We ran r2SCAN on trigonal SrCaAu2Zn2 (P-3m1) and found that its Sr-4d N(EF) per eV per Sr atom is 0.68, its Ca-3d N(EF) per eV per Ca atom is 0.52, its Au-5d N(EF) per eV per Au atom is 0.046 and its Zn-3d N(EF) per eV per Zn atom is 0.005.
When tetragonal LaCuAgSi2 (I-4m2) is calculated with r2SCAN, the La-5d N(EF) per eV per La atom is 0.39, the La-4f N(EF) per eV per La atom is 0.081, the Cu-3d N(EF) per eV per Cu atom is 0.095, the Ag-4d N(EF) per eV per Ag atom is 0.061 and the Si-3p N(EF) per eV per Si atom is 0.27.
We ran r2SCAN on rhombohedral Ti2ZnC (R-3m) and found that its Ti-3d N(EF) per eV per Ti atom is 0.75, its Zn-3d N(EF) per eV per Zn atom is 0.008 and its C-2p N(EF) per eV per C atom is 0.10.
We ran r2SCAN on orthorhombic CaLaNi2Pt6B2 (Cmmm) and found that its Ca-3d N(EF) per eV per Ca atom is 0.14, its La-5d N(EF) per eV per La atom is 0.17, its La-4f N(EF) per eV per La atom is 0.036, its Ni-3d N(EF) per eV per Ni atom is 1.20, its Pt-5d N(EF) per eV per Pt atom is 0.27 and its B-2p N(EF) per eV per B atom is 0.17.
We ran r2SCAN on SrNbIr2Al (I-4m2) and found that its Sr-4d N(EF) per eV per Sr atom is 0.55, its Nb-4d N(EF) per eV per Nb atom is 1.46, its Ir-5d N(EF) per eV per Ir atom is 0.45 and its Al-3p N(EF) per eV per Al atom is 0.53.
We ran r2SCAN on tetragonal Rh2PdGa2 (P4/mbm) and found that its Rh-4d N(EF) per eV per Rh atom is 0.49, its Pd-4d N(EF) per eV per Pd atom is 0.34, its Ga-4s N(EF) per eV per Ga atom is 0.030 and its Ga-4p N(EF) per eV per Ga atom is 0.21.
When trigonal Ba3BiSc2O9 (P-3m1) is calculated with r2SCAN, the Ba-5d N(EF) per eV per Ba atom is 0.035, the Bi-6s N(EF) per eV per Bi atom is 0.001, the Bi-6p N(EF) per eV per Bi atom is 0.009, the Sc-3d N(EF) per eV per Sc atom is 0.018 and the O-2p N(EF) per eV per O atom is 0.50.
When orthorhombic Hf2ZrIr3 (Cmmm) is calculated with r2SCAN, the Hf-5d N(EF) per eV per Hf atom is 0.49, the Zr-4d N(EF) per eV per Zr atom is 0.96 and the Ir-5d N(EF) per eV per Ir atom is 0.45.
We ran r2SCAN on Pd4AuBi2 (C2/m) and found that its Pd-4d N(EF) per eV per Pd atom is 0.34, its Au-5d N(EF) per eV per Au atom is 0.091, its Bi-6s N(EF) per eV per Bi atom is 0.059 and its Bi-6p N(EF) per eV per Bi atom is 0.55.
When cubic ScZrRuCu (F-43m) is calculated with r2SCAN, the Sc-3d N(EF) per eV per Sc atom is 0.54, the Zr-4d N(EF) per eV per Zr atom is 0.93, the Ru-4d N(EF) per eV per Ru atom is 0.25 and the Cu-3d N(EF) per eV per Cu atom is 0.15.
We ran r2SCAN on orthorhombic Mg6Ir5Zn (Cmmm) and found that its Ir-5d N(EF) per eV per Ir atom is 0.55 and its Zn-3d N(EF) per eV per Zn atom is 0.007.
When tetragonal Ca2Pt3Ga4Ge (P-4m2) is calculated with r2SCAN, the Ca-3d N(EF) per eV per Ca atom is 0.36, the Pt-5d N(EF) per eV per Pt atom is 0.28, the Ga-4s N(EF) per eV per Ga atom is 0.062, the Ga-4p N(EF) per eV per Ga atom is 0.44, the Ge-4s N(EF) per eV per Ge atom is 0.079 and the Ge-4p N(EF) per eV per Ge atom is 0.26.
We ran r2SCAN on tetragonal Pd8In2Se (P4/mmm) and found that its Pd-4d N(EF) per eV per Pd atom is 0.22, its In-5s N(EF) per eV per In atom is 0.11, its In-5p N(EF) per eV per In atom is 0.086 and its Se-4p N(EF) per eV per Se atom is 0.46.
When Mg2RhIr2Zn5 (P4/mbm) is calculated with r2SCAN, the Rh-4d N(EF) per eV per Rh atom is 0.65, the Ir-5d N(EF) per eV per Ir atom is 0.38 and the Zn-3d N(EF) per eV per Zn atom is 0.009.
When rhombohedral NiPtO2 (R-3m) is calculated with r2SCAN+U, the Ni-3d N(EF) per eV per Ni atom is 0.19, the Pt-5d N(EF) per eV per Pt atom is 0.56 and the O-2p N(EF) per eV per O atom is 0.27.
When monoclinic Sr2Pt (C2/m) is calculated with r2SCAN+rVV10, the Sr-4d N(EF) per eV per Sr atom is 0.42 and the Pt-5d N(EF) per eV per Pt atom is 0.086.